We ran transition-state theory on r2SCAN+rVV10 on bis(ethylcyclopentadienyl)ruthenium adsorbed on a full inhibitor layer of (dimethylamino)trimethylsilane (bound by SiMe3(NMe2) + H* → SiC3H9* + C2H7N; 2.5 per nm²), less one molecule per cell, on a-Si2N2O with mixed termination (1.7 NH2 + 3.4 OH + 3.4 NH per nm²) (surface cell area 1.18 nm²) (remark: not checked against measurements; one patch of a glass that a learned potential made; the slab has a lower form; with estimated vibrations) and found that its Arrhenius E_a for molecular desorption at 250 °C is 0.67 eV, its base-10 logarithm of the Arrhenius A factor for non-dissociative desorption in s⁻¹ at 250 °C is 18.2, its log10 of the molecular desorption rate constant in s⁻¹ at 150 °C is 10.3, its log10 of the molecular desorption rate constant in s⁻¹ at 250 °C is 11.8 and its log10 of the molecular desorption rate constant in s⁻¹ at 350 °C is 12.8.
When the reaction O-H* + MoO2Cl2 → O-MoO2Cl* + HCl at a full inhibitor layer of trimethoxy(propyl)silane (bound by Si(nPr)(OMe)3 + H* → SiC5H13O2* + CH4O; 2.0 per nm²), less one molecule per cell, on amorphous WO3 with an OH density of 4.1 nm⁻², as a model of native W oxide (at a gas pressure of 10 Pa, in a 1.46 nm² simulation cell) is calculated with transition-state theory on HSE06-D3(BJ)//r2SCAN+rVV10 (remark: not checked against measurements; from a constrained structure, not a true saddle; one patch of a glass that a learned potential made; with estimated vibrations), the E_a(from adsorbed state, 400 °C) in the Arrhenius rate law is 0.38 eV, the log10 of the rate constant from the adsorbed state in s⁻¹ at 400 °C is 10.4, the log10(k_−1/s⁻¹) for the reverse step at 400 °C is 11.9 and the log10 of the reaction probability per impingement at T = 400 °C is -1.2.
We ran optB88-vdW//r2SCAN+rVV10 on the reaction RuO4 → RuO3* + O* at a full inhibitor layer of butanoic acid (bound by nPrCOOH → C4H7O2* + ½ H2; 6.3 per nm²) on bare Ru(0001) surface (surface cell area 1.57 nm²) (remark: not checked against measurements; from a constrained structure, not a true saddle; the inhibitors move aside, over an unknown barrier; the top may be a constrained point on the way into the layer) and found that its apparent barrier (transition state vs. separated reactants) is 1.72 eV and its ΔE_TS, inhibited minus uninhibited surface, each at its best site is 6.28 eV.
We ran transition-state theory on optB88-vdW//r2SCAN+rVV10 on the reaction [C9H15N2]* + Ru(tmm)(CO)3 → [C9H15N2]Ru(tmm)(CO)2* + CO (Ru(tmm)(CO)3 = tricarbonyl(trimethylenemethane)ruthenium) at a full inhibitor layer of 1,3-diisopropylimidazol-2-ylidene (bound by IiPr → C9H15N2* + ½ H2; 1.7 per nm²), less one molecule per cell, on bare TiN(100) surface (at a gas pressure of 10 Pa, in a 1.78 nm² simulation cell) (remark: not checked against measurements; a lower path may exist; an upper limit; from a constrained structure, not a true saddle; other bonds change too; the true top may be higher; with estimated vibrations) and found that its E_a(from adsorbed state, 250 °C) in the Arrhenius rate law is 3.09 eV, its log10 of the rate constant from the adsorbed state in s⁻¹ at 250 °C is -16.7 and its log10 of the reaction probability per impingement at T = 250 °C is -23.3.
We ran r2SCAN+rVV10 on bis(ethylbenzene)molybdenum adsorbed on amorphous MoO3 with 4.1 OH per nm² (a model of molybdenum's native oxide) (1.46 nm² cell) (remark: one patch of a glass that a learned potential made) and found that its change in the cell's dipole moment on adsorption (positive if its positive end points outward) is 1.80 e Å, its ZPE correction to the adsorption energy is 0.15 eV and its adsorption entropy from harmonic vibrational frequencies at 250 °C and 1 bar is -209 J/(mol K).
We ran transition-state theory on rev-vdW-DF2//r2SCAN+rVV10 on the reaction [C6H5FN]* + HfCl4 → Cl* + [C6H5FN]HfCl3 at a full inhibitor layer of FC6H4NH2 (bound by FC6H4NH2 → C6H5NF* + ½ H2; 5.4 per nm²) on bare Cu(111) surface (at a gas pressure of 10 Pa, in a 1.48 nm² simulation cell) (remark: not checked against measurements; a surface atom is drawn up, over an unknown barrier; no saddle was found; the products lie above the transition state; with estimated vibrations) and found that its log10(net TOF / s⁻¹) at 150 °C, without competing reactions is -15.5, its log10(net TOF / s⁻¹) at 250 °C, without competing reactions is -11.5 and its log10(net TOF / s⁻¹) at 350 °C, without competing reactions is -8.7.
When the reaction O-H* + Hf(NMe2)4 → O-Hf(NMe2)3* + HNMe2 (Hf(NMe2)4 = tetrakis(dimethylamido)hafnium) at a full inhibitor layer of benzoic acid (bound by PhCOOH + OH* → C7H5O2* + H2O; 5.0 per nm²) on amorphous HfO2 with 6.7 OH per nm² (1.19 nm² cell) is calculated with rev-vdW-DF2//r2SCAN+rVV10 (remark: not checked against measurements; from a constrained structure, not a true saddle; one patch of a glass that a learned potential made), the apparent barrier (transition state vs. separated reactants) is 8.69 eV, the surface reaction barrier starting from the adsorbed state is 9.34 eV and the ΔE_TS, inhibited minus uninhibited surface, each at its best site is 10.36 eV.
When tricarbonyl(trimethylenemethane)ruthenium adsorbed on dimerized Ge(100)-(2×1) surface saturated with one H atom per dimer atom (surface cell area 1.28 nm²) is calculated with transition-state theory on ωB97M-V//r2SCAN+rVV10 (remark: not checked against measurements), the log10 of the molecular desorption rate constant in s⁻¹ at 150 °C is 11.9 and the log10 of the molecular desorption rate constant in s⁻¹ at 250 °C is 12.9.
When the reaction HfCl4 → HfCl3* + Cl* at a full inhibitor layer of (tert-butyl)(dimethylamino)dimethylsilane (bound by SiMe2(tBu)(NMe2) → SiC8H20N* + ½ H2; 2.0 per nm²), less one molecule per cell, on bare W(110) (1.48 nm² cell) is calculated with rev-vdW-DF2//r2SCAN+rVV10 (remark: not checked against measurements), the apparent barrier (transition state vs. separated reactants) is -2.55 eV, the surface reaction barrier starting from the adsorbed state is 0.46 eV, the ΔE_TS, inhibited minus uninhibited surface, each at its best site is 0.07 eV and the reaction energy to the adsorbed products, relative to the separated reactants is -2.63 eV.
We ran transition-state theory on r2SCAN+rVV10 on TiI4 adsorbed on a full inhibitor layer of (dimethylamino)trimethylsilane (bound by SiMe3(NMe2) + H* → SiC3H9* + C2H7N; 2.8 per nm²), less one molecule per cell, on amorphous SiO2 with 4.1 OH per nm² (1.45 nm² cell, gas at 10 Pa) (remark: not checked against measurements; one patch of a glass that a learned potential made; the slab has a lower form; with estimated vibrations) and found that its base-10 logarithm of the equilibrium fractional coverage of the intact adsorbate at 400 °C, without reactions is -10.3.
We ran transition-state theory on rev-vdW-DF2//r2SCAN+rVV10 on the reaction [C4H9S]* + HfCl4 → Cl* + [C4H9S]HfCl3* at a full inhibitor layer of butanethiol (bound by BuSH + OH* → C4H9S* + H2O; 5.5 per nm²) on hydroxylated wurtzite ZnO(0001), with 5.6 bridging OH per nm² (1.44 nm² cell, gas at 10 Pa) (remark: not checked against measurements; from a constrained structure, not a true saddle; in the adsorbed product the ligand only bridges to the surface; other bonds change too; the polar slab has an unscreened field; the top may be a constrained point on the way into the layer; the top of the way in, as none of the reaction's own was located; with estimated vibrations) and found that its log10(k_−1/s⁻¹) for the reverse step at 250 °C is 0.9.
We ran transition-state theory on r2SCAN+rVV10 on the reaction O-H* + Ru(EtCp)2 → O-Ru(EtCp)* + EtCpH (Ru(EtCp)2 = bis(ethylcyclopentadienyl)ruthenium) at a full inhibitor layer of (dimethylamino)trimethylsilane (bound by SiMe3(NMe2) + H* → SiC3H9* + C2H7N; 3.3 per nm²), less one molecule per cell, on Si0.5Ge0.5(100) with OH on each dimer's Si and H on its Ge, on alternate sides of the row (at a gas pressure of 10 Pa, in a 1.22 nm² simulation cell) (remark: not checked against measurements; one random arrangement of the alloy; with estimated vibrations) and found that its log10(net TOF / s⁻¹) at 150 °C, without competing reactions is -19.1, its log10(net TOF / s⁻¹) at 250 °C, without competing reactions is -15.8 and its log10(net TOF / s⁻¹) at 350 °C, without competing reactions is -13.6.
We ran transition-state theory on HSE06-D3(BJ)//r2SCAN+rVV10 on the reaction [C2H4S2]H* + Ru(EtCp)2 → [C2H4S2]Ru(EtCp)* + EtCpH (Ru(EtCp)2 = bis(ethylcyclopentadienyl)ruthenium) at a full inhibitor layer of 1,2-ethanedithiol (bound by ethanedithiol + NH2* → C2H5S2* + NH3; 3.4 per nm²), less one molecule per cell, on a-Si3N4 with 4.3 NH2/nm² and 4.3 NH/nm² (at a gas pressure of 10 Pa, in a 1.16 nm² simulation cell) (remark: not checked against measurements; its edge-sharing tetrahedra may be unusually reactive; one patch of a glass that a learned potential made; the reference layer relaxed to a lower form; the slab has a lower form; with estimated vibrations) and found that its Arrhenius activation energy for desorption of the gaseous product at 250 °C is 1.86 eV and its log10 of the desorption rate constant of the gaseous product in s⁻¹ at 250 °C is 0.5.
When the reaction Ru(dmbd)(CO)2* + H2 → Ru(dmbd)(CO)(H2)* + CO on Si(100)-(2×1), with one H on each dimer atom, carrying the product of Ru(dmbd)(CO)3 → Ru(dmbd)(CO)2* + CO (surface cell area 1.18 nm²) is calculated with r2SCAN+rVV10 (remark: not checked against measurements; other bonds change too), the surface reaction barrier starting from the adsorbed state is 1.87 eV, the apparent barrier (transition state vs. separated reactants) is 1.80 eV, the reaction energy to the adsorbed products, relative to the separated reactants is 1.72 eV, the reaction energy from the separated reactants to the separated products is 2.01 eV and the desorption energy of the gaseous by-product is 0.30 eV.
When the reaction Ru(EtCp)2 → C14H17Ru* + H* (by C-H scission, with the H going to the surface's N; Ru(EtCp)2 = bis(ethylcyclopentadienyl)ruthenium) on bare cubic-phase TaN(100) with a distortion (surface cell area 1.54 nm²) is calculated with optB88-vdW//r2SCAN+rVV10 (remark: not checked against measurements; a structure isn't fully relaxed; its electronic state is in doubt; the ideal slab's distortion is peculiar to this cell), the reaction energy to the adsorbed products, relative to the separated reactants is -0.11 eV.
When the reaction Mo(PhEt)2 → C16H19Mo* + H* (by C-H scission; Mo(PhEt)2 = bis(ethylbenzene)molybdenum) on bare C54-phase TiSi2(001) (surface cell area 1.57 nm²) is calculated with r2SCAN+rVV10 (remark: not checked against measurements; a structure isn't fully relaxed; the slab has a lower form), the reaction energy to the adsorbed products, relative to the separated reactants is -3.01 eV.
We ran transition-state theory on HSE06-D3(BJ)//r2SCAN+rVV10 on the reaction [C2H5O]* + Mo(NtBu)2(NMe2)2 → NMe2* + [C2H5O]Mo(NtBu)2(NMe2) (Mo(NtBu)2(NMe2)2 = bis(tert-butylimido)bis(dimethylamido)molybdenum) at a full inhibitor layer of ethanol (bound by EtOH + OH* → C2H5O* + H2O; 5.4 per nm²), less one molecule per cell, on a-Al2O3 with a surface OH coverage of 7.2 per nm² (at a gas pressure of 10 Pa, in a 1.11 nm² simulation cell) (remark: not checked against measurements; from a constrained structure, not a true saddle; one patch of a glass that a learned potential made; the constraint may raise the top; the slab has a lower form; with estimated vibrations) and found that its log10 of the reaction probability per impingement at T = 250 °C is -19.5.
We ran r2SCAN+rVV10 on the reaction [C6H5N]H* + CoCp(CO)2 → [C6H5N]Co(CO)2* + CpH (CoCp(CO)2 = dicarbonyl(cyclopentadienyl)cobalt) at a full inhibitor layer of aniline (bound by aniline → C6H6N* + ½ H2; 2.0 per nm²), less one molecule per cell, on bare Co(0001) surface (surface cell area 1.47 nm²) (remark: not checked against measurements; a structure isn't fully relaxed; other bonds change too) and found that its reaction energy from the separated reactants to the separated products is -0.59 eV.